formula	symmetry	case	theory	remark	result
Ag₂CuAl₉	No. 164	-	EAM (force field)	-	lowest optical phonon at the zone centre (negative if imaginary) 74.22 cm⁻¹
Ge	Ia-3	-	DFT-HSE06	-	calculated band gap 0.00 eV
YScAg	No. 107	-	SevenNet-l3i5 (machine-learned potential)	without LO-TO splitting	top optical phonon 155 cm⁻¹
AgBiOSe	P4/nmm	+3% biaxial strain in the (110) plane	DFT-HSE06	-	lattice constant a 4.020 Å; lattice constant c 9.797 Å; density 8.648 g/cm³; mean distance to the nearest neighbour 2.571 Å; shortest distance from Bi to its first shell of neighbours 2.353 Å; longest distance from Bi to its first shell of neighbours 2.353 Å
SrCuSeF	P4/nmm	-	DFT-r2SCAN	without LO-TO splitting	top optical phonon 305 cm⁻¹
ordered Mg₀.₇₅Zn₀.₂₅O	No. 221	under biaxial strain of -1% in the (001) plane	DFT-r2SCAN	-	volume 9.3 Å³ per atom
Sr2ScNbO6	C2/m	+1.2% shear strain between [001] and [010]	DFT-PBEsol	-	static permittivity 43.6
BeZn₄SeTe₄	No. 44	-	TASK	-	mean electron mass 0.20 electron masses
BaPdCuGa	R3m	-1.5% biaxial strain in the (0001) plane	TM	-	density of states within about 0.2 eV of the Fermi level 0.647 states/eV per atom; mean Fermi velocity 5.003 10⁵ m/s; mean in-plane stress, positive in tension -2.583 GPa
β-Si₃N₄	-	+1.12% [0001]/[11-20] shear strain	PET-OMAD-S (machine-learned potential)	-	lowest optical phonon at the zone centre (negative if imaginary) 171.9 cm⁻¹
infinite-layer SrCuO2	P4/mmm	-	DFT (LDA)	-	density of states within about 0.2 eV of the Fermi level 0.181 states/eV per atom; mean Fermi velocity 6.666 10⁵ m/s
TiRu2Ni	P4/mmm	-	DFT-HSE06	-	calculated band gap 0.00 eV
TiMoNbIr	F-43m	on the lattice of TiTaNbIr	HISS	-	density of states within about 0.2 eV of the Fermi level 0.257 states/eV per atom; mean Fermi velocity 2.869 10⁵ m/s
Ag3PS4	Pmn21	+1% biaxial strain in the (100) plane	DFT-r2SCAN	-	lowest optical phonon at the zone centre (negative if imaginary) 25.37 cm⁻¹; mean electronic relative permittivity 6.404; long-wavelength refractive index (mean over directions) 2.531
anti-CdCl2-type Y₂C	-	-	SCAN	-	density of states within about 0.4 eV of the Fermi level 0.694 states/eV per atom
Ta₂CSeTe	No. 8	-	HSE06+D3(BJ)	-	density of states within about 0.4 eV of the Fermi level 0.136 states/eV per atom
AlB4N5	I-4	-	HSE06+BSE	-	refractive index at 589 nm with excitons 2.137
Sr2Ca2Zn2Bi3As	Cm	-	DFT-r2SCAN	-	mean electron mass 0.08 electron masses
CdMg₃SeTe₃	No. 156	-	DFT-PBEsol	-	elastic Debye temperature 180.2 K
BaCuAs₂	No. 63	under biaxial strain of -1% in the (001) plane	DFT-r2SCAN	-	lattice constant a 4.663 Å; lattice constant b 16.88 Å; lattice constant c 4.585 Å; density 6.455 g/cm³; mean distance to the nearest neighbour 2.732 Å; shortest distance from Cu to its first shell of neighbours 2.529 Å
Zn₅S₃SeTe	No. 160	-	DFT-PBEsol	-	calculated smallest direct gap 0.219 eV
W₂Si	No. 164	-	HISS+SOC	-	density of states within about 0.2 eV of the Fermi level 0.481 states/eV per atom; mean Fermi velocity 7.106 10⁵ m/s
La₃YSe₄	No. 221	-	DFT-PBEsol	-	bulk modulus 80 GPa
Y₄SnN₂S	No. 187	-	PET-MAD-S 1.6 (machine-learned potential)	-	energy of formation -1.74 eV per atom